Simulation summary

compound; space group; case; method; remark; D(E) averaged from about 0.2 eV below to about 0.2 eV above EF [states/eV per atom]
NbSSe; P-3m1; free-standing 2D crystal, 2 layers thick; vdW-DF-cx; -; 0.868
fcc Pd(111) surface; -; 4.5 Å thick; DFT-PBEsol; doubtful; 2.433
MoGe₂(100) surface; Pnma; 12.6 Å thick; DFT-PBEsol; -; 0.488
AlCu; Pmmn; (001) surface, 10.3 Å film; DFT-r2SCAN; -; 0.326